First-principles data

1. Cs2BaCl2Br2 in I4/mmm, on the lattice of Cs2PbCl2Br2: mBEEF theoretical band gap E_g 5.4 eV